Computed values

compound, system, method, remark, result
"thermal ALD of CoSi2 on Si-terminated CoSi2(111) from Co(iPr-amd)2, then Si2Cl6, then H2", "doses: 10 Pa for 2 s then 100 Pa for 10 s then 100 Pa for 10 s, with 5 s purges, iPr-amd: N,N'-diisopropylacetamidinate", a mean-field microkinetic model on r²SCAN+rVV10//rev-vdW-DF2 (worse than guessing on published processes), "this model missed its lab check; growth from the precursor alone may be false; the precursor already loosens a ligand as it lands; the model has no sink for the precursor's carbon, so any that stays limits growth; the precursor may be bound too weakly, as this method favours another spin; saturation is unsure, as dense layers rebuild the surface; no growth of CoSi2, with solid C favoured; that may be false, as this functional puts deposition too far uphill", net growth per cycle (GPC) of Co at 100 °C 0.00 atoms/nm²; net growth per cycle (GPC) of Si at 100 °C 0.00 atoms/nm²
CoSi growth by thermal ALD from Co(C5H5)(CO)2 and then SiH3CH3 on CoSi(100) with Co/Si termination, "doses: 10 Pa for 2 s then 100 Pa for 10 s, with 5 s purges", a mean-field microkinetic model on rev-vdW-DF2 (worse than guessing on published processes), "this model missed its lab check; growth from the precursor alone may be false; the model has no sink for the precursor's carbon, so any that stays limits growth; no growth of CoSi, with solid C favoured; that may be false, as this functional puts deposition too far uphill", net growth per cycle (GPC) of Co at 100 °C 0.00 atoms/nm²; net growth per cycle (GPC) of Si at 100 °C 0.00 atoms/nm²; net growth per cycle (GPC) of Co at 200 °C 0.00 atoms/nm²; net growth per cycle (GPC) of Si at 200 °C 0.00 atoms/nm²; net growth per cycle (GPC) of Co at 400 °C 0.10 atoms/nm²; net growth per cycle (GPC) of Si at 400 °C 0.21 atoms/nm²